## wurtzite ZnO(10-10) with 17.9 H/nm² adsorbed on the bare surface, 1.34 nm² surface cell
r2SCAN+rVV10 results
remark: a rebuilt layer, which a real surface needn't reach
vacuum-level shift ΔE_vac from the unmodified surface, with the slab-interior potential as reference: -0.03 eV

## the gas-phase reaction Ru(hfac)2(CO)2 → Ru(hfac)2(CO) + CO, hfac: hexafluoroacetylacetonate
a collision-limit estimate on r2SCAN-D4//PBE0-D3(BJ) with Lindemann falloff results
remark: not checked against measurements
log₁₀ k_ub (s⁻¹), upper bound at T = 300 °C and p(N2) = 100 Pa: -0.4

## OH-terminated amorphous SiO2 (4.1 OH nm⁻²), Xe atom (in FXe; bonded to F, and to O of the surface) of reacted XeF2 (split into FXe (on O) and F (on Si)), coverage = 0.69/nm2
r2SCAN ΔSCF on r2SCAN+rVV10 geometries results
remark: its lab check passed, but had no case like this; one small patch, and a learned potential made the glass; the surface is metastable, as it has a lower form; other products may be lower; less sure, as electrons probably drifted into a level that the hole pulls down
BE(Xe 3d5/2) relative to E_vac of the surface prior to adsorption (single-line experimental calibration): 678.25 eV

## gas-phase dissociation GeCl3(acac)⁻ → GeCl3⁻ + acac, acac: acetylacetonato
ωB97M-V//ωB97X-D3(BJ) results
remark: not checked against measurements
E_diss at 0 K: 0.52 eV

## m-HfO2, F_O defect, lowest-energy structure taken separately for each charge
HSE06 results
remark: the supercell may bias an open shell's anisotropy; not checked against measurements
dE_f/dε for biaxial strain in the (001) plane, tension positive, q = 0: -25 meV/%
formation energy change per unit tensile strain under [100] uniaxial stress, defect charge 0: -33 meV/%

## amorphous GeO2 network, reaction Ge-O + H2O → Ge-OH + H-O of one molecule with one Ge-O bond, product of attack on a representative 1.75 Å Ge–O bond, attacked Ge initially coordinated by 4 O, leaving O by 2 Ge at 132° to that bond
r2SCAN+rVV10 results
remark: a learned potential made the glass; the attacked bond doesn't fully break
internuclear distance r between the attacked germanium and the leaving oxygen: 2.16 angstrom
interatomic distance from the attacked Ge center to the O of the reacting molecule: 1.79 angstrom
distance between the O of the molecule and the transferred H: 2.13 angstrom
distance of the transferred hydrogen atom from the leaving oxygen atom: 1.00 angstrom

## diamond-cubic Ge (Fd-3m), vacancy of Ge, net spin 1 μB at charge -1 and 2 μB at charge -2, in a metastable form at charge -1
HISS results
remark: the spin is unsure; from an extrapolated curve; such barriers missed their lab check, and real ones can be far lower
classical electron capture barrier at charge -1 from the configuration coordinate diagram: 0.79 eV
E_b,p (classical, CC diagram, q = -2 before capture): 0.61 eV

## amorphous In-Ga-Zn oxide (In:Ga:Zn = 1:1:4), O atom (bonded to 4 Zn; 3.66 Å from the defect) at an O vacancy (charge 0; the missing O was bonded to 1 In, 1 Ga and 1 Zn; nearest metals In at 1.9 Å, Zn at 2.0 Å, Ga at 2.0 Å, Zn at 3.2 Å and Zn at 3.3 Å)
LAK on r2SCAN geometries results
remark: such values missed their lab check; a learned potential made the glass; it may ionize in a larger cell
nuclear quadrupole coupling constant C_Q of ¹⁷O: 2.17 MHz

## amorphous In-Ga-Zn-O (In:Ga:Zn = 1:3:2), O atom (of a hydroxyl; neighbours Ga at 1.99 Å (which has 5 O), Ga at 2.00 Å (4 O), In at 2.44 Å (6 O); H at 0.970 Å; 0.97 Å from the defect) at interstitial H (charge +1; as a hydroxyl; nearest metals Ga at 2.5 Å, Ga at 2.6 Å, In at 2.9 Å, In at 3.3 Å and Zn at 3.5 Å), 1 eV broadening, energies calibrated against the measured ZnO peak
r2SCAN with half a core hole results
remark: such values missed their lab check; a learned potential made the glass
photon energy at which the O K-edge absorption cross section first reaches 0.25 Mb: 534.23 eV
centre of gravity of the oxygen K-edge X-ray absorption spectrum over 528–548 eV: 540.12 eV
O K-edge NEXAFS peak position (1st of 2): 537.1 eV
O K-edge absorption peak energy (2nd of 2 peaks): 545.9 eV

## amorphous InGaZnO4 surface with an OH density of 6.9 nm⁻², reaction O-SiH2(NHtBu)* + H2O → O-SiH2(OH)* + tBuNH2 (co-reactant's ligand exchange; following O-H* + SiH2(NHtBu)2 → O-SiH2(NHtBu)* + tBuNH2; the grafted Si is bonded to one O of the surface), 1.16 nm² surface cell
r2SCAN+rVV10 results
remark: one patch of a glass that a learned potential made
zero-point energy correction to the activation energy from the adsorbed state: -0.05 eV
ZPE correction to the transition state energy, referenced to the separated reactants: 0.07 eV
zero-point energy correction to the adsorption energy before reaction: 0.12 eV
change in zero-point energy from the separated reactants to the separated products: 0.10 eV

## amorphous oxide of In and Ga in the atomic ratio 1:1, Ga atom (neighbours O at 1.87, 1.90, 1.94 and 1.99 Å; H at 1.69 Å; nearest metal In at 3.10 Å; 1.69 Å from the defect) at interstitial H (charge -1; as H on metal; nearest metals Ga at 1.7 Å, In at 2.0 Å, In at 2.7 Å, Ga at 3.0 Å and In at 3.6 Å)
HSE06 ΔSCF on r2SCAN geometries results
remark: not checked against measurements; a learned potential made the glass; usually not the lowest form at this charge; without the cell's charged background, about 0.2 eV higher per unit of positive charge
ΔBE(Ga 2p) relative to the Ga mean in the defect-free film: -0.60 eV

## reaction H2* + Cl* → HCl* + H* on Ir(111) precovered with 5.8 I per nm², surface cell area 1.03 nm²
RPBE//rev-vdW-DF2 results
activation energy of the reverse reaction from the separately adsorbed products: 0.84 eV

## amorphous Al2O3 with 7.2 OH per nm², reaction O-H* + GaCl3 → O-GaCl2* + HCl, 1.11 nm² cell
r2SCAN+rVV10 results
remark: one patch of a glass that a learned potential made; other bonds change too; the slab has a lower form
d(Ga–O) of the new bond in the product: 1.85 angstrom

## GaAs (space group F-43m) doped with Si to 1.4×10²¹ cm⁻³ (6.25% substitution of Ga), neutral dopants on a regular lattice, r2SCAN cell of the dopant-free crystal
r2SCAN results
remark: rough, as the carriers share unlike valleys
⟨Δa/a⟩ expected on full cell relaxation: 0.179 %
linear lattice dilation per unit dopant density: 1.30 Å^3

## near-interfacial As-centered dangling bond (back-bond atoms: 2 Ga) in Al2O3-covered, As-terminated GaAs(001), 0.7 Å into the GaAs from interface 1, the upper As-terminated (001) face of GaAs against Al2O3, total charge 0, reaction: among the atoms of As• + HF, a step that breaks As-As, O-Al and F-H and forms As-H, As-As and Al-F
HISS + transition-state theory with a kT/h prefactor results
remark: one path at one site in one model; a more direct path may be much lower; an end point may not be fully relaxed; may include a change elsewhere in the stack; not checked against measurements
log10(k_f/s⁻¹) with zero-point energy correction at 125 °C: 8.4
log10(k_f/s⁻¹) with zero-point energy correction at 400 °C: 10.5

## Si, Y_i defect, charge +2, spin 1/2, about C3v symmetry, nucleus: Si with 4 Si at 2.35 to 2.36 Å, 4.55 Å from the atom with the most spin, mean of 3 alike
DD-PBE0 on HSE06 geometries results
remark: the isotropic part lacks core polarization
isotropic HFCC of ²⁹Si: -22.2 MHz
anisotropic HF interaction constant b for ²⁹Si (defined by A∥ = a + 2b): -0.30 MHz

## an adatom of Cl on free-standing monolayer phosphorene
HSE06 results
remark: such sites, shapes and spins missed their lab check
total magnetic moment (spin only) in charge state +1: 0.0 μ_B
shortest Cl–P bond length, charge state +1: 2.02 angstrom
vertical height of Cl above the outermost atomic layer of the monolayer, charge state +1: 1.74 angstrom
Cl Bader charge, charge state +1: -0.55 e
total magnetic moment (spin only) in charge state 0: 1 μ_B
shortest Cl–P bond length, charge state 0: 2.19 angstrom

## the gas-phase dissociative electron attachment e⁻ + AsH2(OSiMe3) → AsH(OSiMe3)⁻ + H
r2SCAN-D4//ωB97X-D3(BJ) results
remark: not checked against measurements
thermochemical threshold E_th(0 K): 1.77 eV

## an N dangling bond (backed by three Ga) near the interface of SiO2 on the polar faces of GaN, 1.1 Å into the GaN from interface 2, the N face, (000-1), of GaN against SiO2, Fermi level at the VBM of GaN, against H2 molecules
HSE06 results
remark: one site in one model; not checked against measurements
defect formation energy from the H-passivated site, charge state 0: 2.71 eV
defect formation energy from the H-passivated site, charge state -1: 4.42 eV

## an adlayer of SiCl on Si-terminated Mo3Si(110), 1.35 nm² cell
RPBE//rev-vdW-DF2 results
remark: not checked against measurements
ΔE_f per adsorbate at θ = 9.6 nm⁻² (ref. SiH4(g), HCl(g), H2(g)): -0.50 eV
ΔE_f per adsorbate at θ = 11.8 nm⁻² (ref. SiH4(g), HCl(g), H2(g)): -0.21 eV

## gas-phase dissociative electron attachment e⁻ + InH3(NHMe2) → InH3⁻ + HNMe2
B2GP-PLYP-D3(BJ)//ωB97X-D3(BJ) results
remark: not checked against measurements
thermochemical threshold E_th(0 K): 0.47 eV

## ZrO2:N in the monoclinic P21/c phase, N on 3.12% of the anion sublattice, compensating V_O on 1.56% of sites, in its most stable orientation for a coherent match to the (001) plane of the polar polymorph under -2% biaxial strain, Zr32O61N2 supercell
LDA results
remark: not checked against measurements
mean strain-clamped static permittivity, electronic plus ionic: 18.5
clamped out-of-plane static dielectric constant with the long axis normal to the film and the 2-fold axis in-plane: 16.1
average ion-clamped dielectric constant ε_∞: 5.42
lowest principal static κ at fixed strain: 15.9
median principal value of the static relative permittivity tensor, constant strain: 19.5
largest principal static ε_r at constant strain: 20.2

## polar orthorhombic (Pca21) Hf0.5Zr0.5O2 with Ti on 6.25% of the cation sites, clamped to the polar phase's (001) plane at -1% biaxial strain, in its own lowest orientation, one quasi-random Hf15Zr15Ti2O64 cell
r2SCAN+rVV10 results
remark: not checked against measurements
shortest pseudocubic lattice parameter: 4.968 angstrom
b_pc (a_pc ≤ b_pc ≤ c_pc): 5.080 angstrom
maximum pseudocubic lattice parameter: 5.190 angstrom

## the gas-phase dissociation SiCpH3 → SiCpH2 + H
CCSD(T)//ωB97X-D3(BJ) results
remark: not checked against measurements
0 K bond dissociation energy: 3.90 eV